Computed values

At the rev-vdW-DF2 level, adsorbed CH<sub>2</sub>CHCH<sub>2</sub> on Co(0001) shows a d(C_ads–Co_surf), shortest of 1.97 Å, a largest C-H bond length inside the adsorbate of 1.13 Å and an adsorbate C–C bond length of 1.45 Å.